DFT results

Within DFT (r2SCAN), platinum gold iridium oxide (Pt2Au2IrO5) (Pmn21) is found to have a formation energy of -0.50 eV/atom.
Within DFT (r2SCAN), Al2SiN3 (Pmn21) is found to have a formation energy of -1.34 eV/atom.
Within DFT (r2SCAN), Ti2NaGe2NOF18 (P1) is found to have a formation energy of -2.83 eV/atom.
Within DFT (r2SCAN), cobalt scandium telluride (CoScTe) (F-43m) is found to have a formation energy of -0.77 eV/atom.
magnesium gallium titanium nitride (MgGaTi6N8) (P4mm) (treated as non-magnetic) was studied in DFT (r2SCAN), where its formation energy equals -1.61 eV/atom.
Within r2SCAN+U+rVV10, lead titanium oxide (Pb3TiO4) (Pm) is found to have a formation energy of -1.85 eV/atom.
Within r2SCAN+U, CuAuCrO5 (Cmmm) is found to have a formation energy of -0.92 eV/atom.
CrBiBPTe6 (P21) was studied in r2SCAN+rVV10, where its formation energy equals -0.16 eV/atom.
Within r2SCAN+U, nickel tungsten oxide (NiW2O6) (C2/m) is found to have a formation energy of -1.92 eV/atom.
Within DFT (r2SCAN), yttrium indium nitride (Y4InN5) (I4/m) is found to have a formation energy of -1.54 eV/atom.
chromium zinc germanide (Cr2ZnGe) (F-43m) was studied in DFT (r2SCAN), where its formation energy equals 0.16 eV/atom.
MgSnSe (P4/nmm) was studied in r2SCAN+rVV10, where its formation energy equals -0.91 eV/atom.
Within DFT (r2SCAN), HfK5O3N (P21/c) is found to have a formation energy of -1.64 eV/atom.
Within DFT (r2SCAN), iron beryllium silicide (FeBeSi) (I4mm) is found to have a formation energy of -0.25 eV/atom.
Within DFT (r2SCAN), indium tungsten oxide (In2WO3) (P-1) is found to have a formation energy of -1.54 eV/atom.
Within r2SCAN+U, nickel iron oxide (Ni7Fe22O40) (P2) is found to have a formation energy of -1.61 eV/atom.
Within DFT (r2SCAN), intermetallic NbIn5Al (P-1) is found to have a formation energy of -0.07 eV/atom.
Within DFT (r2SCAN), chromium silicide (Cr2Si) (P42/mmc) is found to have a formation energy of -0.11 eV/atom.
Within r2SCAN+rVV10, Y2ZrGeSe6 (Cm) is found to have a formation energy of -1.55 eV/atom.
Within r2SCAN+rVV10, zinc gold gallium selenide (ZnAu3GaSe4) (P2/m) is found to have a formation energy of -0.36 eV/atom.
Within r2SCAN+rVV10, lanthanum zinc nickel sulfide (La2ZnNiS6) (P-1) is found to have a formation energy of -1.53 eV/atom.
intermetallic Co7Pt (Fm-3m) was studied in DFT (r2SCAN), where its formation energy equals -0.01 eV/atom.
LiInGeAs (R-3m) was studied in r2SCAN+rVV10, where its formation energy equals -0.40 eV/atom.
Te2S5 (P2/c) was studied in r2SCAN+rVV10, where its formation energy equals 0.06 eV/atom.